At the r²SCAN level, amorphous BaO on GaN (remark: a learned potential made the glass) shows an insulator density of 5.06 g/cm^3 and an insulator ε_∞ of 3.62.
At the r²SCAN level, amorphous Si0.9Al0.1O1.95 on GaN (remark: a learned potential made the glass) shows an insulator density of 2.26 g/cm^3 and an insulator ε_∞ of 2.16.